(2×1) reconstruction of clean Si(001), band of the antisymmetric Ge-H stretch of GeH2 bonded to Ge and Si (one mode per cell) at the reacting site after the step Ge2H6(g) → Ge2H5* + H* (at neighbouring atoms of two dimers in one row (bare Si and bare Si)), lateral cell size 2.4 nm² by r2SCAN+rVV10 (remark: not checked against measurements; this method's intensities are noisy on Si and Ge, and weak ones by twofold or more; the product may have lower forms) => infrared intensity per cell for polarization perpendicular to the surface 6.6 km/mol
hydroxylated α-cristobalite SiO2(101) (single silanols, 4.9 OH/nm²), band of the O-H stretch of hydrogen-bonded OH bonded to Si (the higher in wavenumber of 2 such; one mode per cell) at the reacting site after the step O-H* + HfCp(NMe2)3 → O-Hf(C5H5)(NMe2)2* + HNMe2, lateral cell size 1.6 nm² by r2SCAN+rVV10 (remark: not checked against measurements; the product may have lower forms) => infrared intensity per cell for polarization perpendicular to the surface 17 km/mol
β-Si3N4(0001) with NH2 and NH coverages of 6.0 and 6.0 nm⁻², band of the scissor of NH2 bonded to Si (3 modes per cell) at the reacting site after the step N-H* + SiMe3(NMe2) → N-SiMe2(NMe2)* + CH4, lateral cell size 1.5 nm² by DFT (PBEsol) (remark: not checked against measurements; the product may have lower forms) => infrared intensity per cell for polarization perpendicular to the surface 62 km/mol